Computed values

## Co2TeO3Cl2 [P21/m], atomically thin sheet, 1L nanosheet
HISS results
electron affinity: 4.56 eV

## HfSeTe [C2/m], atomically thin sheet, N = 2 layers
r²SCAN results
electron affinity: 4.85 eV

## ZrMnSrN3, (110)-oriented film, about 9 Å thick, orientation given in the ordered crystal's axes, with lead in place of the outermost strontium
GGA-PBEsol results
remark: doubtful
electron affinity: 3.31 eV

## Tl2HSBr, (100)-oriented film, about 12 Å thick, orientation given in the ordered crystal's axes, with indium in place of the outermost thallium
HSE results
electron affinity: 2.84 eV